Calculated properties

hybrid DFT (HSE06) gives CrTiO4 [P2/c] a calculated band gap of 1.59 eV. hybrid DFT (HSE06) predicts that Cu₇V₆O₁₉ [P1̄] has a calculated band gap of 1.68 eV.